{"compound": "Al2Ti", "space_group": "Cmmm, No. 65", "system": "nitrogen–vacancy complex (N(i)–Va(Al)), vacancy on the 2d Al site, in a hole beside the vacant site, with the a axis shorter than b", "method": "RPBE", "remark": "not checked against measurements", "defect formation energy relative to the lowest-energy N site at the Al-rich limit where a native defect becomes spontaneous [eV]": 1.69, "defect formation energy relative to the lowest-energy N site at the Ti-rich limit where a native defect becomes spontaneous [eV]": 0.99, "formation energy relative to the most stable N site, at the midpoint of the chemical potential range [eV]": 1.34}
{"compound": "Al2La", "space_group": "Fd-3m", "system": "interstitial N next to a vacancy of La", "method": "DFT-PBEsol", "remark": "not checked against measurements", "defect formation energy relative to the lowest-energy N site at the Al-rich limit where a native defect becomes spontaneous [eV]": 0.53, "defect formation energy relative to the lowest-energy N site at the La-rich limit where a native defect becomes spontaneous [eV]": 2.92, "formation energy relative to the most stable N site, at the midpoint of the chemical potential range [eV]": 1.73}
{"compound": "zirconium trialuminide", "space_group": "I4/mmm, No. 139", "system": "nitrogen–vacancy complex (N(i)–Va(Al)), Al vacancy at Wyckoff 4c, D0_23 structure", "method": "RPBE", "remark": "not checked against measurements", "defect formation energy relative to the lowest-energy N site at the Al-rich limit where a native defect becomes spontaneous [eV]": 1.68, "defect formation energy relative to the lowest-energy N site at the Zr-rich limit where a native defect becomes spontaneous [eV]": 0.14, "formation energy relative to the most stable N site, at the midpoint of the chemical potential range [eV]": 0.54}
{"compound": "Rh2Si", "space_group": "Pnma, No. 62", "system": "off-center N on the Rh site, Rh 4c site with nearest-neighbor Si at 2.39 Å", "method": "RPBE", "remark": "not checked against measurements", "defect formation energy relative to the lowest-energy N site at the Si-rich limit where a native defect becomes spontaneous [eV]": 0.46, "formation energy relative to the most stable N site, at the midpoint of the chemical potential range [eV]": 0.46}
{"compound": "zirconium disilicide", "space_group": "Cmcm, No. 63", "system": "nitrogen–vacancy complex (N(i)–Va(Zr))", "method": "DFT-PBEsol", "remark": "not checked against measurements", "defect formation energy relative to the lowest-energy N site at the Zr-rich limit where a native defect becomes spontaneous [eV]": 3.10, "defect formation energy relative to the lowest-energy N site at the Si-rich limit where a native defect becomes spontaneous [eV]": 0.00, "formation energy relative to the most stable N site, at the midpoint of the chemical potential range [eV]": 0.49}
{"compound": "elemental rhodium", "space_group": "Fm-3m, No. 225", "system": "nitrogen–vacancy complex (N(i)–Va(Rh))", "method": "DFT-PBEsol", "remark": "not checked against measurements", "formation energy relative to the most stable N site [eV]": 1.17}
{"compound": "Al3Ni", "space_group": "Pnma", "system": "interstitial N next to a vacancy of Al, vacancy on the 4c Al site", "method": "DFT-r2SCAN", "remark": "not checked against measurements; a lower pair with a displaced host atom isn't counted; a host atom left its site as it relaxed", "defect formation energy relative to the lowest-energy N site at the Al-rich limit where a native defect becomes spontaneous [eV]": 2.60, "defect formation energy relative to the lowest-energy N site at the Ni-rich limit where a native defect becomes spontaneous [eV]": 1.14, "formation energy relative to the most stable N site, at the midpoint of the chemical potential range [eV]": 1.47}